Computed values

crystal	space group	system	functional	remark	E_vac − E_VBM [eV]
ordered Mg₀.₂₅Hg₀.₂₅Cd₀.₅Se	I4̄2m	(110) facet, terminated by MgHgSe₂ over Cd₂Se₂, from the bulk band edges	r2SCAN+rVV10	-	6.04
Ba₄Ta₂O₉ (barium tantalum oxide)	P6₃/m	(101̄0) facet, terminated by 2 Ba (out of Ba₂Ta₂) over 2 O, O, O, 2 Ta (out of Ba₂Ta₂) and 2 O, from the bulk band edges	r2SCAN	-	4.11
DySBr	Pmmn	(013) facet, terminated by Br over a half-occupied layer of S, Dy and Br, from the bulk band edges	r2SCAN+rVV10	4f levels left out	7.09
Cu3In2GaSe6	C2	(001) surface, ending in CuInSe2 over CuSe, from the bulk band edges	HSE06	-	5.62
Cu₃VTe₃S	R3m	(112̄0) facet, terminated by CuTe over CuVTeS, from the bulk band edges	HSE06	-	4.55
MgZn₂O₃ (magnesium zinc oxide)	Cc	(010) facet, terminated by Zn₂O₂ over MgZnO₂, from the bulk band edges	HSE06	-	7.26
Ba₂GeSe₂S₂	P2₁/m	(001) facet, terminated by Ba over S, from the bulk band edges	HSE06	-	4.65
Ca₄N₂S	Cmcm	(001) facet, terminated by Ca over N, from the bulk band edges	r2SCAN	-	2.47